Simulation summary

RbKBa2F6 (P21/m)
functional: r2SCAN
formation energy from the elements: -3.62 eV atom⁻¹

ThNb4C5 (C2/m)
functional: r2SCAN
formation energy from the elements: -0.52 eV atom⁻¹

NaRhCd3 (P-3m1)
functional: r2SCAN+rVV10
formation energy from the elements: -0.06 eV atom⁻¹

La3Au3As4 (C2/m)
functional: r2SCAN
formation energy from the elements: -1.11 eV atom⁻¹

MnO (Pbca)
functional: r2SCAN+U
formation energy from the elements: -1.93 eV atom⁻¹
measured: MnO (cubic, Fm-3m): formation enthalpy -385 kJ/mol (298 K)

pyrochlore Lu2Hf2O7 (Fd-3m)
functional: HSE06
formation energy from the elements: -3.59 eV atom⁻¹

Sr2IrPtSn2 (Pmc21)
functional: r2SCAN
formation energy from the elements: -0.74 eV atom⁻¹

ScUS3 (Cmcm)
functional: r2SCAN+rVV10
formation energy from the elements: -2.09 eV atom⁻¹

Th2Co15Al2 (R-3m)
functional: r2SCAN
formation energy from the elements: -0.13 eV atom⁻¹

TlSnI3 (Cmcm)
functional: r2SCAN+rVV10
formation energy from the elements: -0.61 eV atom⁻¹

CsRbZrI6 (P-4n2)
functional: r2SCAN+rVV10
formation energy from the elements: -1.43 eV atom⁻¹

Ca2CoAlO5 (C2)
functional: r2SCAN
formation energy from the elements: -2.72 eV atom⁻¹

AgAc2O4 (I4/mmm)
functional: r2SCAN
formation energy from the elements: -2.71 eV atom⁻¹

Mn2Mo3O9F4 (P1)
functional: r2SCAN+U
formation energy from the elements: -2.19 eV atom⁻¹

CoNiPd2Sn4 (P2/m)
functional: r2SCAN
formation energy from the elements: -0.23 eV atom⁻¹

antiperovskite Y3TlC (Pm-3m)
functional: r2SCAN
formation energy from the elements: -0.64 eV atom⁻¹

NaBF4 (I-4)
functional: r2SCAN
formation energy from the elements: -3.11 eV atom⁻¹
measured: NaBF4 (Cmcm): formation enthalpy -1843.5 kJ/mol (298 K)

NaPO3 (P-1)
functional: r2SCAN0
formation energy from the elements: -2.46 eV atom⁻¹
measured: NaPO3 (phase not stated): formation enthalpy -1207 kJ/mol, or -2.502 eV/atom (298.15 K)

Li4MgSi (P6/mmm)
functional: PBE
formation energy from the elements: -0.19 eV atom⁻¹

Pb2MnF6 (I4/mmm)
functional: r2SCAN+U
formation energy from the elements: -2.65 eV atom⁻¹

Ba2CaAl3Ge3 (P-31m)
functional: r2SCAN
formation energy from the elements: -0.54 eV atom⁻¹

Cs5Co2O6(O2) (Immm)
functional: r2SCAN+U
formation energy from the elements: -1.20 eV atom⁻¹

ZrPdAl (P-62m)
functional: r2SCAN
formation energy from the elements: -0.80 eV atom⁻¹

ThAsTe (P4/nmm)
functional: r2SCAN+rVV10
formation energy from the elements: -1.37 eV atom⁻¹

MgNbAu2 (Fm-3m)
functional: r2SCAN
formation energy from the elements: -0.21 eV atom⁻¹

Cs3KHgSe3 (P31c)
functional: r2SCAN+rVV10
formation energy from the elements: -1.12 eV atom⁻¹

MoCl2 (I4/mmm)
functional: r2SCAN+U+rVV10
formation energy from the elements: -0.92 eV atom⁻¹
measured: MoCl2 (amorphous): formation enthalpy -288 kJ/mol, or -0.995 eV/atom (298 K)

RbCaLuSe3 (P3m1)
functional: r2SCAN+rVV10
formation energy from the elements: -2.02 eV atom⁻¹

Bi2ZnTiO6 (Cm)
functional: HSE06+D3
formation energy from the elements: -1.84 eV atom⁻¹

Mn2Be4C3 (P-3m1)
functional: r2SCAN+rVV10
formation energy from the elements: -0.13 eV atom⁻¹

CaCu3Ti4O12 (Im-3)
functional: r2SCAN+U
formation energy from the elements: -2.59 eV atom⁻¹

Y2Bi (I4/mmm), no spin
functional: r2SCAN
formation energy from the elements: -0.72 eV atom⁻¹